First-principles data

| Crystal | System | Theory | Remark | Result |
|---|---|---|---|---|
| (101) face of α-cristobalite (SiO2) bearing 4.9 single silanols (≡Si–OH) per square nanometre | reaction O-SiHCl2* + OH → O-SiCl2* + H2O (hydrogen abstraction by a radical; following O-H* + SiHCl3 → O-SiHCl2* + HCl; the grafted Si is bonded to one O of the surface), lateral cell size 1.63 nm² | rev-vdW-DF2//r2SCAN+rVV10 | not checked against measurements; a higher saddle may lie on the way; depends by tenths of an eV on whether the radical is hydrogen-bonded; depends on whether the radical takes a hydrogen bond; the saddle covers only a later part of the step | activation energy measured from the first image of the path 0.93 eV; barrier height measured from the separated reactants -0.68 eV |
| H-terminated Si(110) (one H per surface Si atom) | etch step (*Si)(*SiH)2Si(CH3) + HF(g) → (*Si)(*SiH)SiF(CH3) + *SiH2 (HF breaking the Si-Si chain bond), 1.25 nm² slab model | HSE06-D3(BJ)//r2SCAN+rVV10 with a ωB97M-V cluster correction | r2SCAN+rVV10 missed its lab check on barriers | intrinsic activation barrier (referenced to the adsorbed reactants) 2.23 eV; energy of the transition state with respect to the infinitely separated reactants 2.08 eV; reverse barrier height 1.95 eV |
| Ge(001)-(2×1), bare except at the reaction site | reaction CH2* → CH* + H* (decomposition of an adsorbed fragment; the group's H moves to a surface Ge atom that is two bonds from its site) bridging the two atoms of one dimer (Ge and Ge), lateral cell area of 2.56 nm² | r2SCAN+rVV10 | this method missed its lab check on barriers; other bonds change too; the surface rearranged as it relaxed | Ea from the start of the path 2.53 eV; activation energy of the reverse reaction 1.02 eV |